Simulation summary

Calculations on an O vacancy with added SH near the interface of amorphous SiO2 on amorphous InGaZnO4 (1.3 Å into the amorphous InGaZnO4 from interface 1) with HSE (remark: one site in one model; the passivant doesn't stay bonded at the defect) yield a net spin moment (charge state +1) of 0.00 μB. Calculations on Rh on Ti's site in rutile TiO2 (P42/mnm) (charge +2, spin 3/2, about C2 symmetry, nucleus: Ti with 6 O at 1.80 to 2.19 Å, 3.07 Å from the atom with the most spin, mean of 2 alike) with DD-PBE0 on HSE06 geometries (remark: hardly checked against measurements for such a metal; the ground state is unsure) yield an isotropic ⁴⁷Ti hyperfine coupling a of -2.19 MHz and an axial ⁴⁷Ti hyperfine coupling b (A∥ = a + 2b) of -0.61 MHz. With r2SCAN+rVV10, we obtain for the band of the bend of OH bonded to Si (mixed with the Si-O stretch of OH bonded to Si; the lower in wavenumber of 2 such; one mode per cell) at the reacting site before the step O-SiHCl2* + H2O → O-SiHCl(OH)* + HCl (earlier: SiHCl3 binds at O-H and loses Cl as HCl) on amorphous SiO2 slab bearing 4.1 OH per square nanometer of surface (1.5 nm² per periodic cell) (remark: not checked against measurements; one small patch, and a learned potential made the glass) an infrared intensity (per cell, field normal to the surface) of 120 km/mol. With r²SCAN, we obtain for an In atom (bonded to 6 O; 2.62 Å from the defect) at interstitial H (charge -1; as a hydroxyl; nearest metals Zn at 2.4 Å, Zn at 2.4 Å, In at 2.6 Å, In at 2.7 Å and Ga at 3.1 Å) in a-In–Ga–Zn–O with cation ratio In:Ga:Zn = 5:1:6 (remark: such values missed their lab check, which had only other elements; a learned potential made the glass; it may ionize in a larger cell; metals trap two of the electrons, and in HSE06 such forms are almost never as stable as charge +1) a quadrupole coupling C_Q of ¹¹⁵In of -215 MHz and a field-gradient asymmetry η of 0.66.